First-principles data

Compound  Space group  System  Theory  Remark  Result
ScAl₃N₄  Amm2  +2% biaxial strain in the (010) plane  QSGW  -  calculated direct band gap 5.221 eV
AgCd₂AlTe₄  I-42m  +1.5% biaxial strain in the (001) plane  TM  -  calculated direct band gap 1.178 eV
NaKCd₂As₂  P4mm  -  HSEsol  -  calculated direct band gap 0.506 eV
GaAlAsSb  R3m  -  r²SCAN  doubtful: the gap is so narrow that the bands may be crossed or inverted  calculated direct band gap 0.090 eV
Pb3ZnSe2Te2  Amm2  -  HSE  -  calculated direct band gap 1.090 eV
InAsO₃  R3m  -  HSE  -  calculated direct band gap 4.936 eV; hole effective mass (harmonic mean over directions) 2.467 m_e
HgCd₂S₂Se  I-4m2  -  PBE0  -  calculated direct band gap 1.825 eV
InSbS₃  C2/m  -1% biaxial strain in the (100) plane  HSE06+D3(BJ)  -  calculated direct band gap 1.996 eV; ΔE vs. the undeformed cell 1.766 meV/atom; direction-averaged in-plane stress σip (positive for tension) -1.242 GPa
CaLaLiS₃  C2/m  -  WC  -  calculated direct band gap 1.814 eV
Zn₃Ga₂Se₆  R3  +2% uniaxial strain along [0001]  DD-r²SCANH  -  calculated direct band gap 2.602 eV
Rb₂LaBiTe₄  P2/m  -  HISS  -  calculated direct band gap 2.394 eV
CaH4O2Br2  C2/m  -  AM05  -  calculated direct band gap 5.061 eV
InAl4As4P  R3m  -  HSEsol  -  calculated direct band gap 1.824 eV
Ba₄SeTe₃  Cmmm  -  CAM-B3LYP  -  calculated direct band gap 5.058 eV
Y2CF2  P-3m1  -  HSE  -  calculated direct band gap 2.166 eV
Li3BN2  P42/mnm  at 10 GPa  HSE  -  calculated direct band gap 5.343 eV